First-principles data

PBE gives CsAlF4 [C2/c] an E_f of -3.3 eV atom⁻¹.
r2SCAN gives LuFe3Co2 intermetallic [No. 191] an E_f of -0.1 eV atom⁻¹.
r2SCAN gives Ce2Pt intermetallic [No. 62] an E_f of -0.8 eV atom⁻¹.
r2SCAN gives Ba7CaYFe intermetallic [No. 166] an E_f of 0.0 eV atom⁻¹.
r2SCAN predicts that KFe2Ni2As4 (potassium iron nickel arsenide) [No. 51] has an E_f of -0.2 eV atom⁻¹.
r2SCAN predicts that B5Li3Na2O10 [No. 82] has an E_f of -2.4 eV atom⁻¹.
r2SCAN predicts that Li2Tl [R-3m] has an E_f of -0.2 eV atom⁻¹.
r2SCAN gives Ba2MgSb2 [Pmmn] an E_f of -1.1 eV atom⁻¹.
HSEsol predicts that KMgP (potassium magnesium phosphide) [No. 215] has an E_f of -0.5 eV atom⁻¹.
PBE predicts that Ho3Cu3Bi4 [I-43d] has an E_f of -0.5 eV atom⁻¹.
r2SCAN+rVV10 gives HfF3 (hafnium fluoride) [No. 221] an E_f of -3.4 eV atom⁻¹.
r2SCAN+U predicts that Y2CuFeO6 (yttrium copper iron oxide) [No. 14] has an E_f of -2.6 eV atom⁻¹.
PBE gives BrOV [No. 148] an E_f of -1.5 eV atom⁻¹.
r2SCAN gives Na3GdO3 (sodium gadolinium oxide) [No. 47] an E_f of -2.2 eV atom⁻¹.
r2SCAN+rVV10 predicts that LaSbTe [No. 129] has an E_f of -1.5 eV atom⁻¹.
r2SCAN+U gives Tl2Fe2O5 [P4/mmm] an E_f of -1.2 eV atom⁻¹.
PBE predicts that Cs2CuVTe4 (cesium copper vanadium telluride) [No. 70] has an E_f of -0.6 eV atom⁻¹.
HSEsol predicts that HLuSe [No. 194] has an E_f of -1.6 eV atom⁻¹.
r2SCAN predicts that Cs2ZrBiAs (cesium zirconium bismuth arsenide) [No. 12] has an E_f of -0.7 eV atom⁻¹.
r2SCAN gives Cu2FeO4 (copper iron oxide) [No. 141] an E_f of -1.0 eV atom⁻¹.
r2SCAN+D4 predicts that C2Cl2La4Te [No. 164] has an E_f of -1.4 eV atom⁻¹.
r2SCAN gives delafossite AgO2Yb an E_f of -2.2 eV atom⁻¹.
r2SCAN+rVV10 gives K4NiPdC4 (potassium nickel palladium carbide) [No. 164] an E_f of 0.0 eV atom⁻¹.
r2SCAN gives Th3HfO8 (thorium hafnium oxide) [No. 121] an E_f of -4.0 eV atom⁻¹.